Simulation summary

| formula | symmetry | theory | result |
|---|---|---|---|
| CoVAsO6 | #163 | r2SCAN+U | mean electron mass 1.20 electron masses |
| Li3Ce2YSe6 | #12 | r2SCAN shifted to the HSE06 gap | refractive index at long wavelengths 2.24; electronic permittivity 5.02; refractive index at 589 nm 2.32; birefringence at long wavelengths 0.085; birefringence at 589 nm 0.099; onset of direct absorption at 1 per μm 3.02 eV |